Calculated properties

We ran HISS on a substitutional N impurity at the O site (N_O) in monoclinic ZrO2 (space group #14) (3-coordinate O site, mean O–Zr bond length 2.09 Å, spin-only moments 0 μB (charge +1) and 1 μB (charge 0)) (remark: one charge is never the lowest (negative U); a lower electronic state was found; one vibration describes it poorly; the carrier changes its orbital on the way; the host also self-traps holes; such barriers missed their lab check, and real ones can be far lower) and found that its hole capture barrier Eb (classical, CCD, initial charge state q = 0) is 0.05 eV.
When an In atom (neighbours O at 2.07, 2.12, 2.16, 2.27, 2.27 and 2.30 Å; nearest metal In at 3.09 Å; 2.69 Å from the defect) at interstitial H (charge +1; as a hydroxyl; nearest metals In at 2.4 Å, In at 2.4 Å, In at 2.5 Å, In at 2.7 Å and In at 3.5 Å) in amorphous In2O3 is calculated with LAK on r2SCAN geometries (remark: such values missed their lab check, which had only other elements; a learned potential made the glass; the structure isn't a minimum in HSE06; the sign means little, as η is near 1), the C_Q(¹¹⁵In) is 255 MHz and the EFG tensor asymmetry is 0.99.
We ran r2SCAN on an In atom (bonded to 4 O; to 5 O without the defect; 2.68 Å from the defect) at interstitial H (charge -1; as H on metal; nearest metals Ga at 1.8 Å, In at 2.0 Å, In at 2.7 Å, Ga at 3.2 Å and In at 3.4 Å) in amorphous In-Ga oxide (In:Ga = 1:2) (remark: not checked against measurements; a learned potential made the glass; usually not the lowest form at this charge; without the cell's charged background, about 0.2 eV higher per unit of positive charge; with the core hole its sign may differ) and found that its initial-state In 1s core-level binding energy shift relative to the In average in the defect-free film is 0.28 eV and its initial-state indium 1s core-electron binding energy minus that of the same atom without the defect is 0.01 eV.
When F⁻ attack on a Si(OSiH3)F2-OSiH3 cluster representing SiO2 with Si–O bond rupture in aqueous medium (+1 explicit H2O, [etchant] = 1 M, associative route) is calculated with ωB97M-V/SMD//B3LYP-D4 (remark: this method missed its lab check; with so few waters the separated reactants lie too high, so the etchant seems too reactive), the E_elec(PC) rel. to isolated reactants is -103.6 kJ/mol.